DFT results

[HSE06 + SOC] GaAlO3 in Pna21, n-type conduction: Seebeck coefficient S at T = 900 K and doping concentration 1e+18 cm⁻³ = -501 uV/K, Seebeck coefficient S at T = 900 K and doping concentration 1e+19 cm⁻³ = -305 uV/K, Seebeck coefficient S at T = 900 K and doping concentration 1e+20 cm⁻³ = -130 uV/K
[HSE06 + SOC] SiO2 in Ibam, n-type conduction: Seebeck coefficient S at T = 900 K and doping concentration 1e+18 cm⁻³ = -548 uV/K, Seebeck coefficient S at T = 900 K and doping concentration 1e+19 cm⁻³ = -351 uV/K, Seebeck coefficient S at T = 900 K and doping concentration 1e+20 cm⁻³ = -167 uV/K
[HSE06 + SOC] YAgSi in P-62m, positive charge carriers (holes): Seebeck coefficient S at T = 900 K and doping concentration 1e+18 cm⁻³ = -13 uV/K, Seebeck coefficient S at T = 900 K and doping concentration 1e+19 cm⁻³ = -12 uV/K, Seebeck coefficient S at T = 900 K and doping concentration 1e+20 cm⁻³ = -3 uV/K, Seebeck coefficient S at T = 900 K and doping concentration 1e+21 cm⁻³ = 63 uV/K
[HSE06 + SOC] KPF6 in R-3, n-type conduction: Seebeck coefficient S at T = 900 K and doping concentration 1e+18 cm⁻³ = -568 uV/K, Seebeck coefficient S at T = 900 K and doping concentration 1e+19 cm⁻³ = -371 uV/K, Seebeck coefficient S at T = 900 K and doping concentration 1e+20 cm⁻³ = -184 uV/K
[HSE06 + SOC] LaTa7O19 in P-6c2, electrons: Seebeck coefficient S at T = 900 K and doping concentration 1e+18 cm⁻³ = -726 uV/K, Seebeck coefficient S at T = 900 K and doping concentration 1e+19 cm⁻³ = -528 uV/K, Seebeck coefficient S at T = 900 K and doping concentration 1e+20 cm⁻³ = -331 uV/K, Seebeck coefficient S at T = 900 K and doping concentration 1e+21 cm⁻³ = -143 uV/K
[HSE06 + SOC] ordered Cd0.2Zn0.8Te in P3m1, n-type conduction: Seebeck coefficient S at T = 900 K and doping concentration 1e+18 cm⁻³ = -398 uV/K, Seebeck coefficient S at T = 900 K and doping concentration 1e+19 cm⁻³ = -219 uV/K, Seebeck coefficient S at T = 900 K and doping concentration 1e+20 cm⁻³ = -124 uV/K
[r²SCAN + SOC] β-BaP2O6, n-type conduction: Seebeck coefficient S at T = 900 K and doping concentration 1e+18 cm⁻³ = -546 uV/K, Seebeck coefficient S at T = 900 K and doping concentration 1e+19 cm⁻³ = -349 uV/K, Seebeck coefficient S at T = 900 K and doping concentration 1e+20 cm⁻³ = -164 uV/K
[HSE06 + SOC] CaTa4O11 in P6322, n-type conduction: Seebeck coefficient S at T = 900 K and doping concentration 1e+18 cm⁻³ = -789 uV/K, Seebeck coefficient S at T = 900 K and doping concentration 1e+19 cm⁻³ = -591 uV/K, Seebeck coefficient S at T = 900 K and doping concentration 1e+20 cm⁻³ = -393 uV/K, Seebeck coefficient S at T = 900 K and doping concentration 1e+21 cm⁻³ = -202 uV/K
[HSE06 + SOC] monoclinic HfO2 in P21/c, holes: Seebeck coefficient S at T = 900 K and doping concentration 1e+18 cm⁻³ = 789 uV/K, Seebeck coefficient S at T = 900 K and doping concentration 1e+19 cm⁻³ = 590 uV/K, Seebeck coefficient S at T = 900 K and doping concentration 1e+20 cm⁻³ = 392 uV/K, Seebeck coefficient S at T = 900 K and doping concentration 1e+21 cm⁻³ = 196 uV/K
[r²SCAN + SOC] Ca3P6O6N8 in P-3, n-type conduction: Seebeck coefficient S at T = 900 K and doping concentration 1e+18 cm⁻³ = -690 uV/K, Seebeck coefficient S at T = 900 K and doping concentration 1e+19 cm⁻³ = -492 uV/K, Seebeck coefficient S at T = 900 K and doping concentration 1e+20 cm⁻³ = -299 uV/K, Seebeck coefficient S at T = 900 K and doping concentration 1e+21 cm⁻³ = -126 uV/K
[r²SCAN + SOC] AlPS4 in I222, positive charge carriers (holes): Seebeck coefficient S at T = 900 K and doping concentration 1e+18 cm⁻³ = 766 uV/K, Seebeck coefficient S at T = 900 K and doping concentration 1e+19 cm⁻³ = 568 uV/K, Seebeck coefficient S at T = 900 K and doping concentration 1e+20 cm⁻³ = 370 uV/K, Seebeck coefficient S at T = 900 K and doping concentration 1e+21 cm⁻³ = 175 uV/K
[r²SCAN + SOC] ordered Hg0.2Cd0.8Te in R3m, positive charge carriers (holes) (remark: The undoped crystal's own electrons and holes change the coefficient by 10 μV/K or more up to 10¹⁸ per cm³ at 600 K and up to 10¹⁹ at 900 K, and the second set's often at heavier doping and lower temperature too. Those values, of which some even have their sign reversed, hang on the gap, and on giving electrons and holes the same relaxation time. r2SCAN usually makes a gap too narrow. HSE06 gives these bands a gap of 0.75 eV): Seebeck coefficient S at T = 900 K and doping concentration 1e+18 cm⁻³ = -107 uV/K, Seebeck coefficient S at T = 900 K and doping concentration 1e+19 cm⁻³ = 318 uV/K, Seebeck coefficient S at T = 900 K and doping concentration 1e+20 cm⁻³ = 194 uV/K, Seebeck coefficient S at T = 900 K and doping concentration 1e+21 cm⁻³ = 81 uV/K
[HSE06 + SOC] LiZnPO4 in Pna21, holes: Seebeck coefficient S at T = 900 K and doping concentration 1e+18 cm⁻³ = 835 uV/K, Seebeck coefficient S at T = 900 K and doping concentration 1e+19 cm⁻³ = 637 uV/K, Seebeck coefficient S at T = 900 K and doping concentration 1e+20 cm⁻³ = 439 uV/K, Seebeck coefficient S at T = 900 K and doping concentration 1e+21 cm⁻³ = 241 uV/K
[HSE06 + SOC] SrGe2O5 in C2/c, electrons: Seebeck coefficient S at T = 900 K and doping concentration 1e+18 cm⁻³ = -502 uV/K, Seebeck coefficient S at T = 900 K and doping concentration 1e+19 cm⁻³ = -306 uV/K, Seebeck coefficient S at T = 900 K and doping concentration 1e+20 cm⁻³ = -131 uV/K
[HSE06 + SOC] Ge2SeS in P21/m, holes: Seebeck coefficient S at T = 900 K and doping concentration 1e+18 cm⁻³ = 707 uV/K, Seebeck coefficient S at T = 900 K and doping concentration 1e+19 cm⁻³ = 510 uV/K, Seebeck coefficient S at T = 900 K and doping concentration 1e+20 cm⁻³ = 314 uV/K, Seebeck coefficient S at T = 900 K and doping concentration 1e+21 cm⁻³ = 132 uV/K
[HSE06 + SOC] Li2O2 in P-62m, n-type conduction: Seebeck coefficient S at T = 900 K and doping concentration 1e+18 cm⁻³ = -806 uV/K, Seebeck coefficient S at T = 900 K and doping concentration 1e+19 cm⁻³ = -608 uV/K, Seebeck coefficient S at T = 900 K and doping concentration 1e+20 cm⁻³ = -411 uV/K, Seebeck coefficient S at T = 900 K and doping concentration 1e+21 cm⁻³ = -221 uV/K
[r²SCAN + SOC] wurtzite GaAs in P63mc, electrons: Seebeck coefficient S at T = 900 K and doping concentration 1e+18 cm⁻³ = -477 uV/K, Seebeck coefficient S at T = 900 K and doping concentration 1e+19 cm⁻³ = -307 uV/K, Seebeck coefficient S at T = 900 K and doping concentration 1e+20 cm⁻³ = -197 uV/K
[HSE06 + SOC] CoPdP in P4/nmm, n-type conduction: Seebeck coefficient S at T = 900 K and doping concentration 1e+18 cm⁻³ = -18 uV/K, Seebeck coefficient S at T = 900 K and doping concentration 1e+19 cm⁻³ = -18 uV/K, Seebeck coefficient S at T = 900 K and doping concentration 1e+20 cm⁻³ = -19 uV/K, Seebeck coefficient S at T = 900 K and doping concentration 1e+21 cm⁻³ = -31 uV/K
[HSE06 + SOC] AgBi2InS5 in Cmc21, positive charge carriers (holes): Seebeck coefficient S at T = 900 K and doping concentration 1e+18 cm⁻³ = 690 uV/K, Seebeck coefficient S at T = 900 K and doping concentration 1e+19 cm⁻³ = 493 uV/K, Seebeck coefficient S at T = 900 K and doping concentration 1e+20 cm⁻³ = 296 uV/K, Seebeck coefficient S at T = 900 K and doping concentration 1e+21 cm⁻³ = 111 uV/K
[HSE06 + SOC] YAuGe in P63mc, holes: Seebeck coefficient S at T = 900 K and doping concentration 1e+18 cm⁻³ = -14 uV/K, Seebeck coefficient S at T = 900 K and doping concentration 1e+19 cm⁻³ = -13 uV/K, Seebeck coefficient S at T = 900 K and doping concentration 1e+20 cm⁻³ = 0 uV/K
[HSE06 + SOC] Ba2Cu2HfSe5 in C2/m, holes: Seebeck coefficient S at T = 900 K and doping concentration 1e+18 cm⁻³ = 86 uV/K, Seebeck coefficient S at T = 900 K and doping concentration 1e+19 cm⁻³ = 412 uV/K, Seebeck coefficient S at T = 900 K and doping concentration 1e+20 cm⁻³ = 257 uV/K, Seebeck coefficient S at T = 900 K and doping concentration 1e+21 cm⁻³ = 115 uV/K
[r²SCAN + SOC] monoclinic LaS2, positive charge carriers (holes) (remark: The undoped crystal's own electrons and holes change the coefficient by 10 μV/K or more up to 10¹⁸ per cm³ at 900 K, and the second set's often at heavier doping and lower temperature too. Those values hang on the gap, and on giving electrons and holes the same relaxation time. r2SCAN usually makes a gap too narrow. HSE06 gives these bands a gap of 1.33 eV): Seebeck coefficient S at T = 900 K and doping concentration 1e+18 cm⁻³ = 560 uV/K, Seebeck coefficient S at T = 900 K and doping concentration 1e+19 cm⁻³ = 492 uV/K, Seebeck coefficient S at T = 900 K and doping concentration 1e+20 cm⁻³ = 295 uV/K, Seebeck coefficient S at T = 900 K and doping concentration 1e+21 cm⁻³ = 102 uV/K
[HSE06 + SOC] Ba3Sr2CaTe6 in C2/m, holes: Seebeck coefficient S at T = 900 K and doping concentration 1e+18 cm⁻³ = 614 uV/K, Seebeck coefficient S at T = 900 K and doping concentration 1e+19 cm⁻³ = 416 uV/K, Seebeck coefficient S at T = 900 K and doping concentration 1e+20 cm⁻³ = 226 uV/K, Seebeck coefficient S at T = 900 K and doping concentration 1e+21 cm⁻³ = 76 uV/K
[HSE06 + SOC] pectolite (NaCa2Si3O8(OH)), n-type conduction: Seebeck coefficient S at T = 900 K and doping concentration 1e+18 cm⁻³ = -540 uV/K, Seebeck coefficient S at T = 900 K and doping concentration 1e+19 cm⁻³ = -344 uV/K, Seebeck coefficient S at T = 900 K and doping concentration 1e+20 cm⁻³ = -161 uV/K